HSE06 ΔSCF on r2SCAN+rVV10 geometries gives a surface Ge atom (bonded to 3 Ge, and to P of the adsorbate; 0.5 Å below the adsorbate-free surface's top heavy atom) beside reacted PCl3 (split into Cl2P (on Ge) and Cl (on Ge)) on bare Ge(100), with buckled dimers (p(2×2)) (coverage 0.78 per nm²) (remark: its lab check passed, but had no case like this; a 3p hole stands in for the 3d one; other products may be lower) a core-level Ge 3d5/2 binding energy (from the vacuum level of the adsorbate-free surface, calibrated to one measured line) of 34.04 eV and a core-level Ge 3d5/2 binding-energy shift (relative to the substrate's own line) of 0.22 eV.